{"formula": "dissociative electron capture by gaseous CClBr₂I to give CBr₂I + Cl⁻", "xc": "CCSD(T)//ωB97X-D3(BJ)", "remark": "not checked against measurements", "minimum energy thermochemically required for the reaction at 0 K [eV]": -0.67}
{"formula": "gas-phase dissociative ionization e⁻ + SnMe2(OMe) → SnMe2⁺ + OCH3 + 2 e⁻", "xc": "r2SCAN-D4//ωB97X-D3(BJ)", "remark": "not checked against measurements", "minimum energy thermochemically required for the reaction at 0 K [eV]": 9.81}
{"formula": "the gas-phase ion-pair formation e⁻ + W(CO)2(NO) → W(CO)(NO)⁻ + CO⁺ + e⁻", "xc": "PBE0-D3(BJ)//ωB97X-D3(BJ)", "remark": "not checked against measurements", "minimum energy thermochemically required for the reaction at 0 K [eV]": 14.42}
{"formula": "gas-phase reaction e + Si(O)H₂ → Si(O)H⁺ + H + 2e with rearrangement of the fragment ion", "xc": "B2GP-PLYP-D3(BJ)//ωB97X-D3(BJ)", "remark": "not checked against measurements", "minimum energy thermochemically required for the reaction at 0 K [eV]": 9.74}
{"formula": "the gas-phase dissociative ionization e⁻ + Ag(Me-amd) → Ag + Me-amd⁺ (rearranged) + 2 e⁻", "case": "Me-amd: N,N'-dimethylacetamidinato", "xc": "ωB97M-V//ωB97X-D3(BJ)", "remark": "not checked against measurements", "minimum energy thermochemically required for the reaction at 0 K [eV]": 10.20}
{"formula": "gas-phase dissociative ionization e⁻ + HfCp2(NH2)2 → HfCp2(NH2)⁺ + NH2 + 2 e⁻", "xc": "B2GP-PLYP-D3(BJ)//ωB97X-D3(BJ)", "remark": "not checked against measurements", "minimum energy thermochemically required for the reaction at 0 K [eV]": 9.01}
{"formula": "gas-phase dissociative ionization e⁻ + MgCl(NEt2) → Mg(NEt2)⁺ (rearranged) + Cl + 2 e⁻", "xc": "PBE0-D3(BJ)//ωB97X-D3(BJ)", "remark": "not checked against measurements", "minimum energy thermochemically required for the reaction at 0 K [eV]": 11.42}
{"formula": "gas-phase dissociative ionization e⁻ + GaCl2(StBu) → GaCl2⁺ + StBu + 2 e⁻", "xc": "PBE0-D3(BJ)//ωB97X-D3(BJ)", "remark": "not checked against measurements", "minimum energy thermochemically required for the reaction at 0 K [eV]": 11.46}
{"formula": "gas-phase dissociative ionization e⁻ + AlMe(NMe3) → Al(NMe3)⁺ + CH3 + 2 e⁻", "xc": "PBE0-D3(BJ)//ωB97X-D3(BJ)", "remark": "not checked against measurements", "minimum energy thermochemically required for the reaction at 0 K [eV]": 7.55}
{"formula": "gas-phase dissociative ionization e⁻ + AsH2(OMe) → AsH(OMe)⁺ + H + 2 e⁻", "xc": "r2SCAN-D4//ωB97X-D3(BJ)", "remark": "not checked against measurements", "minimum energy thermochemically required for the reaction at 0 K [eV]": 10.92}
{"formula": "the gas-phase dissociative electron attachment e⁻ + IrCp(CO)(N2) → IrCp(N2)⁻ + CO", "xc": "B2GP-PLYP-D3(BJ)//ωB97X-D3(BJ)", "remark": "not checked against measurements", "minimum energy thermochemically required for the reaction at 0 K [eV]": 1.55}
{"formula": "gas-phase dissociative ionization e⁻ + MoCp(allyl)(CO)2 → MoCp(CO)2⁺ + allyl + 2 e⁻", "xc": "B2GP-PLYP-D3(BJ)//ωB97X-D3(BJ)", "remark": "not checked against measurements; a ground state's spin is unsure", "minimum energy thermochemically required for the reaction at 0 K [eV]": 10.73}
{"formula": "gas-phase dissociative electron attachment e⁻ + SnMe2(vinyl) → SnMe(vinyl) + CH3⁻", "xc": "r2SCAN-D4//ωB97X-D3(BJ)", "remark": "not checked against measurements", "minimum energy thermochemically required for the reaction at 0 K [eV]": 1.68}
{"formula": "gas-phase dissociative electron attachment e⁻ + SiMe2(iPr) → SiMe2⁻ + iPr", "xc": "ωB97M-V//ωB97X-D3(BJ)", "remark": "not checked against measurements", "minimum energy thermochemically required for the reaction at 0 K [eV]": 1.90}
{"formula": "the gas-phase dissociative electron attachment e⁻ + Nb(NtBu)F2 → NbF2 + NtBu⁻", "xc": "ωB97M-V//ωB97X-D3(BJ)", "remark": "not checked against measurements", "minimum energy thermochemically required for the reaction at 0 K [eV]": 4.80}
{"formula": "MoO(NH₂)₂⁻ formation by electron attachment to gas-phase MoO₂(NH₂)₂ with loss of a neutral oxygen atom", "xc": "CCSD(T)//ωB97X-D3(BJ)", "remark": "not checked against measurements; some of this molecule's thresholds have a large triples correction", "minimum energy thermochemically required for the reaction at 0 K [eV]": 5.78}
{"formula": "gas-phase dissociative electron attachment e⁻ + Si(SiMe3)F3 → SiF3⁻ + SiMe3", "xc": "r2SCAN-D4//ωB97X-D3(BJ)", "remark": "not checked against measurements", "minimum energy thermochemically required for the reaction at 0 K [eV]": 1.32}
{"formula": "electron-induced loss of a singly charged iodine cation from gas-phase GeBrI₃ leaving neutral GeBrI₂ and 2 free electrons", "xc": "PBE0-D3(BJ)//ωB97X-D3(BJ)", "remark": "not checked against measurements", "minimum energy thermochemically required for the reaction at 0 K [eV]": 12.68}
{"formula": "the gas-phase dissociative ionization e⁻ + WH2Cl4 → WH2Cl3 + Cl⁺ + 2 e⁻", "xc": "B2GP-PLYP-D3(BJ)//ωB97X-D3(BJ)", "remark": "not checked against measurements; a structure keeps a stray imaginary mode", "minimum energy thermochemically required for the reaction at 0 K [eV]": 15.69}
{"formula": "gas-phase dissociative electron attachment e⁻ + Ti(NH2)2(NMe2) → Ti(NH2)2 + NMe2⁻", "xc": "ωB97M-V//ωB97X-D3(BJ)", "remark": "not checked against measurements", "minimum energy thermochemically required for the reaction at 0 K [eV]": 3.07}
{"formula": "gas-phase dissociative ionization e⁻ + 2-C5F8 → CF3CCCF2CF2 + F⁺ + 2 e⁻", "case": "parent molecule: octafluoro-2-pentyne", "xc": "PBE0-D3(BJ)//ωB97X-D3(BJ)", "minimum energy thermochemically required for the reaction at 0 K [eV]": 22.56}
{"formula": "gas-phase ion-pair formation e⁻ + dmamp → (CH3)2NCH2C(CH3)2⁺ (rearranged) + O⁻ + e⁻", "case": "parent molecule: 1-dimethylamino-2-methyl-2-propoxyl radical", "xc": "CCSD(T)//ωB97X-D3(BJ)", "remark": "not checked against measurements", "minimum energy thermochemically required for the reaction at 0 K [eV]": 7.89}
{"formula": "the gas-phase ion-pair formation e⁻ + MoO2F → MoO2⁺ + F⁻ + e⁻", "xc": "B2GP-PLYP-D3(BJ)//ωB97X-D3(BJ)", "remark": "not checked against measurements; spin-contaminated", "minimum energy thermochemically required for the reaction at 0 K [eV]": 11.13}
{"formula": "gas-phase dissociative ionization e⁻ + ZnMe(OtBu) → ZnMe⁺ + OtBu + 2 e⁻", "xc": "B2GP-PLYP-D3(BJ)//ωB97X-D3(BJ)", "remark": "not checked against measurements", "minimum energy thermochemically required for the reaction at 0 K [eV]": 11.14}